Computed values

SrPbMnCl<sub>6</sub> in P-31c by r²SCAN+U+rVV10 → electric field gradient (EFG) V<sub>zz</sub> at manganese nuclei -0.069 ×10²¹ V/m², η of the EFG at Mn 0.00, magnitude of the Mn quadrupole coupling constant 0.547 MHz, highest NQR transition frequency for Mn 0.164 MHz, electric field gradient (EFG) V<sub>zz</sub> at chlorine nuclei 7.51 ×10²¹ V/m², η of the EFG at Cl 0.75
Na<sub>4</sub>Ba<sub>3</sub>P<sub>4</sub> in Immm by r²SCAN+rVV10 shifted to the HSE06 gap → calculated offset of the absorption onset above the band gap 0.69 eV, photon energy at which the direct absorption coefficient reaches 10 μm⁻¹ 2.77 eV, optical absorption coefficient for vertical transitions at a wavelength of 589 nm 4.1 per μm, photovoltaic efficiency limit of a 0.5 μm film from direct optical transitions 17.3 %